First-principles data

| Formula | Symmetry | Theory | Result |
|---|---|---|---|
| germanium disulfide (GeS$_{2}$) | I$\bar{4}$2d, No. 122 | DFT (r2SCAN) | electronic part of the relative permittivity (ε$_{el}$) 5.32; frequency of the lowest-lying optical mode 102 1/cm; maximum phonon frequency ω$_{max}$ at Γ (with NAC) 420 1/cm; greatest of the three principal refractive indices 2.34; mean Born effective charge Z* of germanium 3.02 e |
| NaTiO(PO$_{4}$) | P2$_{1}$/c, No. 14 | r²SCAN+rVV10 | theoretical band gap 3.6 eV |
| Na$_{2}$Zn$_{2}$O$_{3}$ | P2$_{1}$/c, No. 14 | DFT (r2SCAN) | theoretical min. direct gap 1.57 eV |
| half-Heusler LiMgP | F-43m | G0W0 from r²SCAN | theoretical G0W0+SOC direct band gap 3.86 eV; theoretical G0W0+SOC direct–fundamental gap difference 1.13 eV |
| ZrSCl | P3m1, No. 156 | DFT (r2SCAN) | transparency bandwidth above the lowest plasmon energy 0.00 eV; width of the photon-energy interval showing hyperbolic behaviour 1.25 eV; C* value in CIELAB colour space 17; CIE L* 40; a* (CIE 1976 L*a*b*) 6; yellowness (b*) -16 |
| RbClF$_{2}$ | P4/mmm, No. 123 | r²SCAN+rVV10 | cell volume per atom 21 Å3/atom |
| Ca$_{2}$PdTiO$_{6}$ | P2$_{1}$/c, No. 14 | QSGW | lowest direct quasiparticle bandgap at the QSGW level 2.43 eV |
| ScRhAl$_{5}$ | P4/mmm, No. 123 | DFT (PBEsol) | theoretical band gap 0.0 eV |
| ThGa$_{2}$ | I4$_{1}$/amd, No. 141 | DFT (PBEsol) | λ$_{ep}$⟨(ħω)²⟩ 14 meV²; logarithmic average phonon frequency ω$_{log}$ 12.2 meV |
| SrRbCl3 | Pnma | r²SCAN+rVV10 | magnetic moment per atom 0.0 Bohr magnetons per atom |
| K$_{2}$TiS$_{3}$ | C2/c, No. 15 | HSE06, on the structure from r²SCAN+rVV10 | ion-clamped dielectric constant from the HSE06 hybrid functional 4.49 |
| ThOsC$_{2}$ | Amm2, No. 38 | r²SCAN+rVV10 | cell volume per atom 15 Å3/atom |
| La$_{2}$Ir$_{3}$Be | R$\bar{3}$m, No. 166 | DFT (PBE) | crystallographic density D$_{x}$ 13.05 g/cm3; decomposition energy (negative if stable) 32 meV/atom; cohesive energy 6.31 eV atom⁻¹; DOS at the Fermi level 0.63 per eV per atom |
| TiVB | P-62m | DFT (r2SCAN) | cell volume per atom 12 Å3/atom |
| Rb$_{3}$Zn$_{2}$As$_{3}$ | Amm2, No. 38 | DFT (r2SCAN) | crystallographic density D$_{x}$ 4.07 g/cm3; decomposition energy (negative if stable) 208 meV/atom; DOS at the Fermi level 0.11 per eV per atom |
| Pd$_{9}$Al$_{16}$ | Fm$\bar{3}$m, No. 225 | DFT (r2SCAN) | cell volume per atom 17 Å3/atom |